## reaction Ir(cod)(Cp)* → Ir(Cp)* + cod* on Ir(111) precovered with 1.2 (Cp) per nm², 1.61 nm² cell, cod: 1,5-cyclooctadiene
harmonic transition-state theory on r2SCAN+rVV10//rev-vdW-DF2 results
remark: the same calculation in rev-vdW-DF2 missed its lab check on clean surfaces' barriers; a stray imaginary mode, so a lower structure may lie near; DFT didn't follow the whole path; may be too fast, as any rise to the separated fragments isn't counted
log10 of the forward rate coefficient in s⁻¹ at 200 °C: -7.2
log10 of the forward rate coefficient in s⁻¹ at 300 °C: -3.5
log10 of the forward rate coefficient in s⁻¹ at 400 °C: -0.9
log10 of the unblocked reaction probability per gas-surface encounter at 300 °C (no blocking by the layer): -9.8

## reaction Rh(EtCp)(cod)* + O* → Rh(cyclo[C(CHCH3)CHCHCHCH])(cod)* + OH* on Rh(211) precovered with 7.9 O per nm², 1.78 nm² cell, cod: 1,5-cyclooctadiene
harmonic transition-state theory on r2SCAN+rVV10//rev-vdW-DF2 results
remark: the same calculation in rev-vdW-DF2 missed its lab check on clean surfaces' barriers; the layer rearranges into a higher form than its reference, and a lower one may exist; the slab's lower magnetic state isn't used; may be too fast, as any rise to the separated fragments isn't counted
log₁₀(k$_1$/s⁻¹), forward step, per site with θ = 1 for each adsorbed reactant, T = 200 °C: 1.0
log₁₀(k$_1$/s⁻¹), forward step, per site with θ = 1 for each adsorbed reactant, T = 300 °C: 2.9
log₁₀(k$_1$/s⁻¹), forward step, per site with θ = 1 for each adsorbed reactant, T = 400 °C: 4.3